{"compound": "Rb2ReI6(111)", "space_group": "Fm-3m", "system": "6.5 Å slab", "method": "HSE12", "remark": "not the ground state", "net magnetization [Bohr magnetons per atom]": 0.33}
{"compound": "KLiZnTe2", "space_group": "I-4m2", "method": "PBEsol", "remark": "without LO-TO splitting", "top zone-centre optical mode [cm^-1]": 343}
{"compound": "Bi4TeSeS", "space_group": "P2_1/m", "method": "SCAN+rVV10", "remark": "doubtful: it includes the strain energy of another functional's geometry", "excess enthalpy over a mechanical mixture of R-3m Bi4Se2S and R-3m Bi4Te2S [meV/atom]": 3.512}
{"compound": "Ni5In", "space_group": "Cmmm", "method": "PBEsol", "net magnetization [Bohr magnetons per atom]": 0.22}
{"compound": "Ba2ScO4", "space_group": "I4/mmm", "system": "(100) surface, 4.1 Å film", "method": "r2SCAN", "vacuum work function [eV]": 4.30}
{"compound": "Ti4N", "space_group": "Pm-3m", "method": "HSEsol", "density of states N(E) averaged over approximately E_F ± 0.4 eV [states/eV per atom]": 0.726}
{"compound": "Si2GeN4(010)", "space_group": "P2_1/m", "system": "4.4 Å slab", "method": "r2SCAN", "IP [eV]": 6.08}
{"compound": "MnCo5Ga2(100)", "space_group": "I4/mmm", "system": "10.0 Å slab", "method": "GAM", "net magnetization [Bohr magnetons per atom]": 1.30}
{"compound": "LaVOSe2(010)", "space_group": "C2/m", "system": "3.9 Å slab", "method": "r2SCAN", "vacuum work function [eV]": 4.63}
{"compound": "NaZn2InS4", "space_group": "Cm", "method": "PBEsol", "G_VRH [GPa]": 14.45, "Young's modulus (Voigt–Reuss–Hill average) [GPa]": 39.28, "highest Γ-point phonon frequency of the simulation cell [cm^-1]": 341.8, "ν_VRH": 0.359, "polycrystalline longitudinal sound velocity [km/s]": 4.206, "aggregate shear-wave velocity V_S [km/s]": 1.972}
{"compound": "LaGaAl", "space_group": "P6_3/mmc", "system": "germanium replacing gallium (GeGa), site fraction 1/8", "method": "PBEsol", "ΔE_sub [eV]": -0.53}
{"compound": "Zn3STe2", "space_group": "C222", "system": "aluminum replacing zinc (AlZn) (next to 4 Te), site fraction 1/12", "method": "r2SCAN+D3(BJ)", "remark": "doubtful", "net μ_spin per cell [μ_B]": 0.176, "maximum site-projected spin moment [μ_B]": 0.031}
{"compound": "MgY2AlN", "space_group": "P4/mmm", "system": "C substituting for N, 1 in 8", "method": "r2SCAN", "density of states N(E) averaged over approximately E_F ± 0.4 eV [states/eV per atom]": 0.239}
{"compound": "La2Rh2Ga", "space_group": "Cmce", "method": "r2SCAN+SOC", "density of states N(E) averaged over approximately E_F ± 0.2 eV [states/eV per atom]": 0.797}
{"compound": "Nb5Si3", "space_group": "P6_3/mcm", "system": "sodium replacing niobium (NaNb) (8-fold site), site fraction 1/20", "method": "r2SCAN+rVV10", "ΔE_sub [eV]": 3.10}
{"compound": "RbClF", "space_group": "I4/mmm", "system": "(001) surface, 9.2 Å film", "method": "r2SCAN", "conduction band minimum below the vacuum level [eV]": 2.84}
{"compound": "MgSc2Au", "space_group": "P4/mmm", "method": "TM", "density of states N(E) averaged over approximately E_F ± 0.4 eV [states/eV per atom]": 0.706}
{"compound": "K4AgCl5", "space_group": "I4", "system": "(100) surface, 4.8 Å film", "method": "PBEsol", "IP [eV]": 4.87}
{"compound": "OsSi2", "space_group": "Cmce", "method": "LDA", "calculated largest eigenvalue gap in the neighborhood of the Fermi level [eV]": 0.509, "calculated energy gap between occupied and unoccupied states [eV]": 0.509, "experiment": "band gap 1.4 eV (approximate, from intrinsic conduction, high-temperature resistivity)"}
{"compound": "BaSn3O4", "space_group": "P-62c", "system": "Au substituting for Sn, 1 in 12", "method": "r2SCAN", "ΔE_sub [eV]": 3.90}
{"compound": "InGaP2(010)", "space_group": "Cm", "system": "4.0 Å slab", "method": "PBEsol+D3(BJ)", "IP [eV]": 5.45}
{"compound": "Sc3Rh2Ag(110)", "space_group": "P4/mmm", "system": "9.0 Å slab", "method": "r2SCAN+D3(BJ)-ATM", "density of states N(E) averaged over approximately E_F ± 0.2 eV [states/eV per atom]": 0.626}
{"compound": "2H-MoTe2", "system": "aluminum replacing molybdenum (AlMo), site fraction 1/8", "method": "r2SCAN", "remark": "doubtful: the moment doesn't fit the electron count, so bands are partly filled on this k-mesh", "net μ_spin per cell [μ_B]": 2.75, "maximum site-projected spin moment [μ_B]": 0.708}
{"compound": "BaTiO3", "space_group": "P21/m", "system": "Y substituting for Ba, 1 in 6", "method": "r2SCAN", "ΔE_sub [eV]": 0.20}